A Ga atom (bonded to 4 O at 1.82 to 1.88 Å) in a-InGaZnO (In:Ga:Zn = 3:2:1) (pristine structure from quench run 7) was studied in HSE06 on r²SCAN geometries (remark: such values missed their lab check; a learned potential made the glass), where its NQCC C_Q for Ga-71 equals -22.0 MHz.
A Ga atom (bonded to 4 O; to 5 O without the defect; 2.35 Å from the defect) at an O vacancy (charge +2; the missing O was bonded to 1 In and 2 Ga; nearest metals Ga at 2.1 Å, Ga at 2.3 Å, In at 3.2 Å, In at 3.4 Å and Ga at 3.5 Å) in a-InGaZnO (In:Ga:Zn = 1:2:1) was studied in r²SCAN (remark: such values missed their lab check; a learned potential made the glass; the structure isn't a minimum in HSE06; includes a lasting rearrangement of the glass), where its NQCC C_Q for Ga-71 equals 34.5 MHz and its quadrupolar asymmetry parameter η_Q equals 0.66.
Within HSE06 on r²SCAN geometries, a Ga atom (bonded to 4 O; 2.86 Å from the defect) at an O vacancy (charge +2; the missing O was bonded to 3 In and 1 Ga; nearest metals Ga at 2.3 Å, In at 2.3 Å, In at 2.4 Å, In at 2.7 Å and Ga at 2.9 Å) in In-Ga-O in the amorphous phase (In:Ga at. ratio 1:2) (remark: such values missed their lab check; a learned potential made the glass) is found to have a NQCC C_Q for Ga-71 of 22.2 MHz.
A Ga atom (bonded to 4 O; 3.97 Å from the defect) at interstitial H (charge -1; as a hydroxyl; nearest metals Ga at 2.5 Å, Zn at 2.7 Å, In at 2.7 Å, Ga at 3.0 Å and In at 3.0 Å) in a-InGaZnO (In:Ga:Zn = 1:4:1) was studied in r²SCAN (remark: such values missed their lab check; a learned potential made the glass; it may ionize in a larger cell; metals trap two of the electrons, and in HSE06 such forms are almost never as stable as charge +1; includes a lasting rearrangement of the glass; the sign means little, as η is near 1), where its NQCC C_Q for Ga-71 equals 20.3 MHz and its quadrupolar asymmetry parameter η_Q equals 0.90.
Within r²SCAN, a Ga atom (bonded to 5 O; to 6 O without the defect; 3.85 Å from the defect) at interstitial H (charge -1; as a hydroxyl; nearest metals Zn at 2.2 Å, Ga at 2.6 Å, Ga at 2.7 Å, Ga at 2.8 Å and Ga at 2.9 Å) in Ga-Zn-O in the amorphous phase (Ga:Zn at. ratio 5:1) (remark: such values missed their lab check; a learned potential made the glass; metals trap two of the electrons; includes a lasting rearrangement of the glass) is found to have a NQCC C_Q for Ga-71 of 24.2 MHz and a quadrupolar asymmetry parameter η_Q of 0.48.
A Ga atom (bonded to 4 O; to 5 O without the defect; 3.86 Å from the defect) at interstitial H (charge -1; as a hydroxyl; nearest metals Ga at 2.3 Å, Ga at 2.3 Å, Ga at 2.7 Å, In at 2.8 Å and In at 2.9 Å) in a-InGaZnO (In:Ga:Zn = 2:3:1) was studied in LAK on r²SCAN geometries (remark: such values missed their lab check; a learned potential made the glass; metals trap two of the electrons, and in HSE06 such forms are almost never as stable as charge +1), where its NQCC C_Q for Ga-71 equals 12.3 MHz.
Within r²SCAN, a Ga atom (bonded to 4 O; 3.01 Å from the defect) at an O vacancy holding two H (charge +2; as one H on metal and a hydroxyl; the missing O was bonded to 3 Ga; nearest metals Ga at 1.8 Å, Ga at 1.9 Å, Ga at 2.3 Å, Ga at 3.0 Å and Ga at 3.7 Å) in glassy Ga2O3 (remark: such values missed their lab check; a learned potential made the glass) is found to have a NQCC C_Q for Ga-71 of 14.5 MHz and a quadrupolar asymmetry parameter η_Q of 0.74.
Within HSE06 on r²SCAN geometries, a Ga atom (neighbours O at 1.86, 1.86 and 1.87 Å; H at 1.53 Å; nearest metal Ga at 2.94 Å; 1.53 Å from the defect) at an O vacancy holding one H (charge -1; as H on metal; the missing O was bonded to 3 Ga; nearest metals Ga at 1.8 Å, Ga at 1.8 Å, Ga at 2.0 Å, Ga at 3.3 Å and Ga at 3.6 Å) in In-Ga-O in the amorphous phase (In:Ga at. ratio 1:5) (remark: such values missed their lab check; a learned potential made the glass; metals trap two of the electrons, and in HSE06 such forms are almost never as stable as charge +1; the sign means little, as η is near 1) is found to have a NQCC C_Q for Ga-71 of 31.7 MHz and a quadrupolar asymmetry parameter η_Q of 0.98.
A Ga atom (bonded to 4 O; 3.82 Å from the defect) at an O vacancy holding one H (charge -1; as H on metal; the missing O was bonded to 2 In and 2 Zn; nearest metals Zn at 1.7 Å, Zn at 2.0 Å, In at 2.1 Å, In at 2.1 Å and In at 3.1 Å) in a-InGaZnO (In:Ga:Zn = 1:1:2) was studied in LAK on r²SCAN geometries (remark: such values missed their lab check; a learned potential made the glass; it may ionize in a larger cell; metals trap two of the electrons, and in HSE06 such forms are almost never as stable as charge +1), where its NQCC C_Q for Ga-71 equals 15.2 MHz.
A Ga atom (bonded to 4 O; to 5 O without the defect; 2.30 Å from the defect) at an O vacancy (charge +2; the missing O was bonded to 1 Ga and 3 Zn; nearest metals Zn at 2.1 Å, Ga at 2.3 Å, Zn at 2.5 Å, Zn at 2.7 Å and Zn at 2.9 Å) in Ga-Zn-O in the amorphous phase (Ga:Zn at. ratio 1:2) was studied in LAK on r²SCAN geometries (remark: such values missed their lab check; a learned potential made the glass; includes a lasting rearrangement of the glass), where its NQCC C_Q for Ga-71 equals 27.2 MHz.
A Ga atom (bonded to 5 O; 3.87 Å from the defect) at an O vacancy with one H 2.5 Å away (charge -1; as H on metal; the missing O was bonded to 2 In and 2 Zn; the metals nearest to the vacant site are In at 1.7 Å, Zn at 1.8 Å, In at 2.1 Å, Zn at 2.3 Å and Ga at 3.4 Å) in amorphous InGaZnO4 of low density (5.24 g/cm³) was studied in HSE06 on r²SCAN geometries (remark: such values missed their lab check; a learned potential made the glass; it may ionize in a larger cell; metals trap two of the electrons, and in HSE06 such forms are almost never as stable as charge +1), where its NQCC C_Q for Ga-71 equals -18.6 MHz.
Within HSE06 on r²SCAN geometries, a Ga atom (bonded to 4 O; 3.66 Å from the defect) at interstitial H (charge -1; as a hydroxyl; nearest metals In at 2.5 Å, In at 2.6 Å, In at 2.7 Å, In at 2.7 Å and In at 3.0 Å) in a-InGaZnO (In:Ga:Zn = 10:1:1) (remark: such values missed their lab check; a learned potential made the glass; it may ionize in a larger cell; metals trap two of the electrons, and in HSE06 such forms are almost never as stable as charge +1; includes a lasting rearrangement of the glass) is found to have a NQCC C_Q for Ga-71 of 15.5 MHz.
A Ga atom (bonded to 4 O; 3.17 Å from the defect) at interstitial H (charge -1; as a hydroxyl; nearest metals Zn at 2.4 Å, Zn at 2.5 Å, Ga at 2.9 Å, Ga at 3.2 Å and In at 3.3 Å) in a-InGaZnO (In:Ga:Zn = 3:1:2) was studied in r²SCAN (remark: such values missed their lab check; a learned potential made the glass; it may ionize in a larger cell; metals trap two of the electrons, and in HSE06 such forms are almost never as stable as charge +1; includes a lasting rearrangement of the glass), where its NQCC C_Q for Ga-71 equals 20.1 MHz and its quadrupolar asymmetry parameter η_Q equals 0.69.
A Ga atom (bonded to 4 O at 1.81 to 1.87 Å) (the 3rd highest in coupling of 4 such) in Ga-Zn-O in the amorphous phase (Ga:Zn at. ratio 2:1) (pristine structure from quench run 6) was studied in HSE06 on r²SCAN geometries (remark: such values missed their lab check; a learned potential made the glass), where its NQCC C_Q for Ga-71 equals -14.1 MHz.
Within r²SCAN, a Ga atom (bonded to 5 O at 1.87 to 2.02 Å) in In-Ga-O in the amorphous phase (In:Ga at. ratio 1:1) (pristine structure from quench run 5) (remark: such values missed their lab check; a learned potential made the glass) is found to have a NQCC C_Q for Ga-71 of -14.6 MHz and a quadrupolar asymmetry parameter η_Q of 0.32.
Within r²SCAN, a Ga atom (bonded to 5 O; 3.46 Å from the defect) at an O vacancy (charge 0; the missing O was bonded to 4 Zn; nearest metals Zn at 1.6 Å, Zn at 1.8 Å, Zn at 1.9 Å, Zn at 2.6 Å and Ga at 3.5 Å) in a-InGaZnO (In:Ga:Zn = 1:3:6) (remark: such values missed their lab check; a learned potential made the glass) is found to have a NQCC C_Q for Ga-71 of -7.3 MHz and a quadrupolar asymmetry parameter η_Q of 0.80.
A Ga atom (bonded to 4 O at 1.81 to 1.88 Å) in amorphous In-Ga-Zn oxide (In:Ga:Zn = 3:1:1) (defect-free, quenched sample 8) was studied in HSE06 on r²SCAN geometries (remark: such values missed their lab check; a learned potential made the glass), where its NQCC C_Q for Ga-71 equals -15.1 MHz.
Within r²SCAN, a Ga atom (with a share of the trapped electrons; neighbours O at 1.91, 2.01, 2.09 and 2.29 Å; nearest metal Ga at 2.92 Å; 1.55 Å from the defect) at an O vacancy (charge 0; the missing O was bonded to 2 In and 2 Ga; nearest metals Ga at 1.6 Å, In at 2.1 Å, Ga at 2.2 Å, In at 2.4 Å and Ga at 3.4 Å) in In-Ga-O in the amorphous phase (In:Ga at. ratio 2:1) (remark: such values missed their lab check; a learned potential made the glass; the structure isn't a minimum in HSE06) is found to have a NQCC C_Q for Ga-71 of 20.5 MHz and a quadrupolar asymmetry parameter η_Q of 0.74.
A Ga atom (bonded to 4 O; 2.76 Å from the defect) at an O vacancy holding one H (charge -1; as H on metal; the missing O was bonded to 1 Ga and 3 Zn; nearest metals Ga at 1.8 Å, Zn at 2.6 Å, Zn at 2.6 Å, Zn at 2.7 Å and Ga at 2.8 Å) in Ga-Zn-O in the amorphous phase (Ga:Zn at. ratio 1:1) was studied in LAK on r²SCAN geometries (remark: such values missed their lab check; a learned potential made the glass; metals trap two of the electrons; includes a lasting rearrangement of the glass), where its NQCC C_Q for Ga-71 equals 19.1 MHz.
A Ga atom (bonded to 5 O at 1.90 to 2.00 Å) in amorphous In-Ga-Zn oxide (In:Ga:Zn = 2:1:2) (defect-free, quenched sample 6) was studied in HSE06 on r²SCAN geometries (remark: such values missed their lab check; a learned potential made the glass), where its NQCC C_Q for Ga-71 equals 12.5 MHz.
A Ga atom (bonded to 4 O at 1.82 to 1.91 Å) in a-InGaZnO (In:Ga:Zn = 1:3:2) (pristine structure from quench run 6) was studied in HSE06 on r²SCAN geometries (remark: such values missed their lab check; a learned potential made the glass), where its NQCC C_Q for Ga-71 equals 18.0 MHz.